DFT results

| formula | symmetry | method | result |
|---|---|---|---|
| SmAuSb₂ | P4/nmm | r2SCAN+rVV10 | average partial charge on samarium by Bader partitioning 1.54 e; average partial charge on gold by Bader partitioning -0.58 e; average partial charge on antimony by Bader partitioning -0.48 e |
| Sr3Pa2PuP6 | C2/m | r2SCAN+rVV10 | average partial charge on strontium by Bader partitioning 1.41 e; average partial charge on protactinium by Bader partitioning 1.98 e; average partial charge on plutonium by Bader partitioning 1.58 e; average partial charge on phosphorus by Bader partitioning -1.63 e |
| spinel Y2CdS4 | Fd-3m | r2SCAN+rVV10 | average partial charge on yttrium by Bader partitioning 2.04 e; average partial charge on cadmium by Bader partitioning 1.01 e; average partial charge on sulfur by Bader partitioning -1.27 e |
| C7H7BrO | P21 | r2SCAN+rVV10 | average partial charge on carbon by Bader partitioning 0.04 e; average partial charge on hydrogen by Bader partitioning 0.14 e; average partial charge on oxygen by Bader partitioning -1.19 e; average partial charge on bromine by Bader partitioning -0.10 e |
| Ta₂Ir₂GaSb | I4̄2d | DFT-r2SCAN | average partial charge on tantalum by Bader partitioning 1.55 e; average partial charge on iridium by Bader partitioning -1.80 e; average partial charge on gallium by Bader partitioning 0.34 e; average partial charge on antimony by Bader partitioning 0.17 e |
| AcIO5 | C2/c | DFT-r2SCAN | average partial charge on actinium by Bader partitioning 2.41 e; average partial charge on iodine by Bader partitioning 3.64 e; average partial charge on oxygen by Bader partitioning -1.21 e |
| La5IrS4 | I4/mmm | r2SCAN+rVV10 | average partial charge on lanthanum by Bader partitioning 1.58 e; average partial charge on iridium by Bader partitioning -1.78 e; average partial charge on sulfur by Bader partitioning -1.53 e |
| corundum-type Ga₂O₃ | - | DFT-r2SCAN | average partial charge on gallium by Bader partitioning 2.00 e; average partial charge on oxygen by Bader partitioning -1.34 e |
| Zr₃Ru₄Sb | R3̄m | DFT-r2SCAN | average partial charge on zirconium by Bader partitioning 1.59 e; average partial charge on ruthenium by Bader partitioning -1.18 e; average partial charge on antimony by Bader partitioning -0.06 e |
| K2Yb2BiP | P4mm | r2SCAN+rVV10 | average partial charge on potassium by Bader partitioning 0.74 e; average partial charge on ytterbium by Bader partitioning 1.25 e; average partial charge on bismuth by Bader partitioning -1.93 e; average partial charge on phosphorus by Bader partitioning -2.05 e |
| Rb₃PbCe₂S₆ | C2/m | r2SCAN+rVV10 | average partial charge on rubidium by Bader partitioning 0.80 e; average partial charge on lead by Bader partitioning 1.05 e; average partial charge on cerium by Bader partitioning 1.96 e; average partial charge on sulfur by Bader partitioning -1.23 e |
| Mg2FeMoO6 | P1 | r2SCAN+U | average partial charge on magnesium by Bader partitioning 1.76 e; average partial charge on iron by Bader partitioning 1.51 e; average partial charge on molybdenum by Bader partitioning 2.89 e; average partial charge on oxygen by Bader partitioning -1.32 e |
| CdO | R3m | DFT-r2SCAN | average partial charge on cadmium by Bader partitioning 1.21 e; average partial charge on oxygen by Bader partitioning -1.21 e |
| KTe₂F₉ | P1̄ | r2SCAN+rVV10 | average partial charge on potassium by Bader partitioning 0.92 e; average partial charge on tellurium by Bader partitioning 2.79 e; average partial charge on fluorine by Bader partitioning -0.72 e |
| Ba₂NiTe₃O₁₂ | R3̄m | r2SCAN+U | average partial charge on barium by Bader partitioning 1.72 e; average partial charge on nickel by Bader partitioning 1.41 e; average partial charge on tellurium by Bader partitioning 3.44 e; average partial charge on oxygen by Bader partitioning -1.26 e |
| EuPd₂Al₃ | P6/mmm | DFT-r2SCAN | average partial charge on europium by Bader partitioning 1.33 e; average partial charge on palladium by Bader partitioning -2.30 e; average partial charge on aluminum by Bader partitioning 1.09 e |